crystal; symmetry; method; result
face-centered cubic Nd; -; DFT-r2SCAN; Nd 5d projected DOS at the Fermi level (states/eV per Nd atom) 1.21
rhombohedral CuTi4S8 (copper titanium sulfide); R-3m, No. 166; DFT-r2SCAN; "shortest Ti–S distance 2.42 Å; shortest Cu–S distance 2.51 Å"
JDF-L1 (Na2TiSi4O11·2H2O); -; r2SCAN shifted to the HSE06 gap; "long-wavelength refractive index 1.55; ε_inf 2.40; index of refraction n for 589 nm light 1.56; long-wavelength birefringence 0.025; birefringence at 589 nm 0.027; Abbe number Vd 56"
rhombohedral K4BeAs2 (potassium beryllium arsenide); R-3m, No. 166; r2SCAN+rVV10; "average Bader charge of K 0.75 e; average Bader charge of Be 1.45 e; average Bader charge of As -2.22 e"
monoclinic BaLaCoTaO6; Cm, No. 8; r2SCAN+U; electron effective mass m* 3.40 m0
GdCoGa5; P4/mmm; DFT-r2SCAN; cell volume per atom 17.1 Å^3/atom
tetragonal intermetallic TiNi6Ga; P4/mmm, No. 123; DFT-r2SCAN; site-projected magnetic moment of Ti -0.08 Bohr magnetons
tetragonal intermetallic Ni5RhPt4; P4/mmm, No. 123; DFT-r2SCAN; formation energy per atom -0.10 eV/atom